First-principles data

When a neutral W vacancy (next to 2 Ge and 8 Si) in W2Mo2GeSi7 (Cm) (36-atom cell, from the pure elements) is calculated with vdW-DF3-opt1 (remark: doubtful: it includes the strain energy of another functional's geometry), the formation enthalpy is 2.7 eV.

When a film with its surfaces parallel to the (11-20) planes of MgTi3O6 (about 8 Å thick (on the ordered crystal's own axes), with N for the outermost O) is calculated with HISS, the IP is 7.2 eV.

We ran r²SCAN+SOC on a neutral C interstitial in Y2PtGa8 (P4/mmm) (44-atom cell) and found that its density of states N(E) averaged over approximately EF ± 0.4 eV is 0.306 states/eV per atom.

When Cd4SSe3 (Pmm2) is calculated with r2SCAN, the a is 4.290 Å, the lattice parameter b is 8.588 Å and the unit-cell parameter c is 6.065 Å.

When ordered Ge3.5Si1.5C3 (Cm) is calculated with r2SCAN, the formation energy per atom is 0.5 eV per atom.

As measured, undoped FeVO4 (P-1) has an optical gap of 2.1 eV. We ran HSE06 on F on the O site in FeVO4 (I-4m2) (1 in 16) and found that its calculated widest DOS gap near the Fermi level EF is 2.080 eV, its calculated energy gap between occupied and unoccupied states is 0.484 eV, its total spin magnetic moment of the cell is 1 μ_B and its max. atomic spin moment ms is 4.107 μ_B.

When the (10-10) FePt3 surface (P6_3/mmc) (9.5 Å film) is calculated with HSE06, the work function φ is 5.2 eV.

We ran PBEsol on a neutral vanadium-on-Cr antisite defect in V2MoCr (Fm-3m) (32-atom cell, from the pure elements) and found that its formation enthalpy is 0.0 eV.

We ran HSE06 on Sr2Cu6As5 (I4/mmm) and found that its density of states N(E) averaged over approximately EF ± 0.4 eV is 0.189 states/eV per atom.

We ran HISS on the (010) Sr4SbBr5 surface (C2/m) (6.9 Å film) (remark: doubtful: it includes the strain energy of another functional's geometry) and found that its E_surf is 0.4 J m⁻².

When In on the Ag site in BaAg2 (Cmmm) (1 in 16) is calculated with PBEsol, the a is 4.813 Å, the lattice parameter b is 8.331 Å, the unit-cell parameter c is 4.271 Å, the average bond length at the dopant site (3 nearest neighbors) is 2.772 Å and the volumetric strain based on volume per atom is 0.731 %.

We ran r2SCAN on a neutral vacancy on the Pd sublattice in Y3PdZn2 (P4/mmm) (24-atom cell) and found that its average nearest-neighbor outward relaxation at the defect site is 0.003 Å and its displacement d_max of the most displaced host atom is 0.013 Å.

We ran PET-MAD-S 1.6 (machine-learned potential) on a neutral native Ba interstitial in Ba2Pd6AlB (C2/m) (30-atom cell, from the pure elements) (remark: doubtful) and found that its formation enthalpy is 2.0 eV.

When SrPdRhGe2 (P4/nmm) is calculated with HSE06, the density of states N(E) averaged over approximately EF ± 0.4 eV is 0.337 states/eV per atom.

We ran LDA on TaRhCoZn (F-43m) and found that its magnetic moment per atom is 0.0 μB/atom.

When an ultrathin sheet of ordered Hf0.25Zr0.75S2 (R-3m) (1 layer) is calculated with rev-vdW-DF2, the formation energy per atom is -1.6 eV per atom.